Simulation summary

| Crystal | Symmetry | Functional | Reflectance (450 nm) [%] | Reflectance (550 nm) [%] | Reflectance (633 nm) [%] | Reflectance (650 nm) [%] |
|---|---|---|---|---|---|---|
| L10 VRh | - | r2SCAN | 65 | 68 | 66 | 65 |
| LaRu3B2 | P6/mmm | r2SCAN | 44 | 42 | 53 | 56 |
| Rh3PdSb2 | Pmc21 | r2SCAN | 48 | 52 | 55 | 56 |
| MgAg2Ga | P63/mmc | r2SCAN | 62 | 63 | 67 | 67 |
| Nb3AlB8 | P6/mmm | r2SCAN | 50 | 56 | 57 | 60 |
| Cu2FeGa | P4/mmm | r2SCAN | 64 | 63 | 69 | 69 |
| cubic YSn3 | - | r2SCAN | 70 | 73 | 72 | 74 |
| La5As4Se | C2/m | r2SCAN+rVV10 | 30 | 31 | 33 | 33 |
| PdCu3Zn4 | I4/mmm | r2SCAN | 39 | 83 | 91 | 92 |
| Pd5Cu7 | C2/m | r2SCAN | 54 | 61 | 64 | 65 |
| Ca2La2PdPt2 | C2/m | r2SCAN | 36 | 42 | 46 | 46 |
| ScMgPdZn | F-43m | r2SCAN | 36 | 42 | 60 | 66 |
| Ag2Zn2Ga5 | P-1 | r2SCAN | 77 | 76 | 75 | 75 |
| Ca2Y2In3 | R-3m | r2SCAN | 47 | 50 | 55 | 55 |
| TiNiCu | I4mm | r2SCAN | 58 | 51 | 49 | 48 |
| Pb2As2Po5 | P-3m1 | r2SCAN+rVV10 | 83 | 85 | 86 | 86 |
| Y3AsP2 | P-3m1 | r2SCAN | 35 | 35 | 36 | 37 |
| Sc2PdCu | Fm-3m | r2SCAN | 24 | 38 | 56 | 59 |
| Y2MgGa3 | Fmmm | r2SCAN | 54 | 53 | 52 | 51 |
| Ca2NiAu | Amm2 | r2SCAN | 54 | 56 | 55 | 55 |
| trititanium aluminide | Pm-3n | r2SCAN | 53 | 58 | 64 | 64 |
| Mn3ZnC2 | P63/mmc | r2SCAN | 44 | 52 | 57 | 58 |
| Sc4Ru2ZnGa | R-3m | r2SCAN | 46 | 45 | 40 | 39 |
| TiPdSb | F-43m | r2SCAN | 48 | 46 | 44 | 44 |